compound; system; method; remark; energy of the +3/+2 transition level relative to the valence-band edge of InP [eV]; trap level (+3/+2) below E_C of InP [eV]; thermodynamic transition level ε(+3/+2) relative to the valence band maximum of amorphous Al₂O₃ [eV]; energy from the +3/+2 transition level up to the amorphous Al₂O₃ CBM [eV]
V_In near the Al₂O₃/In-terminated InP(001) interface; 1.2 Å into the InP from interface 1, the upper cation-terminated (001) face of InP against Al₂O₃, site bonded to 2 O + 2 P; HSE06; "one site in one model; a metastable level; the defect moves or rebonds away from this site; a charge may be bound only by the small cell; this method missed its lab check"; 0.72; 0.61; 2.44; 3.00